Simulation summary

At the rev-vdW-DF2 level, SiI2CH2CHCH2* on Co/Si-terminated CoSi2(110) (remark: some starts fell apart, so it may be short-lived) shows a r(C–Si) within the adsorbate of 1.89 Å and a longest Si-I bond length in the adsorbate of 2.78 Å.